Computed values

Mn4RuCo3 [Pmmm], Zn substituting for Co (site 1 of 2), 1 in 12 by PET-OMat-S (machine-learned potential) => substitutional energy 0.2 eV
3R beta-CuCNS, substitutional Ge impurity at the Cu site (GeCu), sublattice concentration 1/16 by r2SCAN => substitutional energy 3.0 eV
4H-SnS2 [#186], substitutional Zn impurity at the Sn site (ZnSn), sublattice concentration 1/8 by SevenNet-0 (machine-learned potential) (remark: doubtful: it includes the strain energy of another functional's geometry) => substitutional energy 1.3 eV
Ag2BaBSe4 [#121], substitutional C impurity at the B site (CB), sublattice concentration 1/4 by PET-MAD-S 1.6 (machine-learned potential) => substitutional energy 2.0 eV
Cr [Pm-3n], Pb substituting for Cr (14-fold site), 1 in 32 by PET-OMat-S (machine-learned potential) => substitutional energy 3.8 eV
Cu5Mo [#123], substitutional Au impurity at the Cu site (AuCu) (site 2 of 3), sublattice concentration 1/45 by PBEsol => substitutional energy 0.0 eV
RbAgZnSe2 [C2/m], Pb substituting for Ag, 1 in 6 by HSE06 (remark: doubtful: it includes the strain energy of another functional's geometry) => substitutional energy 1.1 eV
monoclinic Nb2SrO6, substitutional S impurity at the O site (SO) (site 5 of 6), sublattice concentration 1/24 by PBEsol => substitutional energy 3.9 eV
Pd13Mo3 [#38], substitutional Pt impurity at the Pd site (PtPd) (site 1 of 7), sublattice concentration 1/26 by r²SCAN+rVV10 => substitutional energy -0.2 eV
AlB2N3 [#6], substitutional Sb impurity at the N site (SbN) (site 4 of 6), sublattice concentration 1/36 by PET-OMat-S (machine-learned potential) => substitutional energy 9.4 eV
KB3S5 [#1], substitutional Al impurity at the B site (AlB) (site 2 of 3), sublattice concentration 1/12 by r2SCAN => substitutional energy -0.9 eV
cubic MgO2, substitutional Se impurity at the O site (SeO), sublattice concentration 1/32 by r2SCAN => substitutional energy 3.4 eV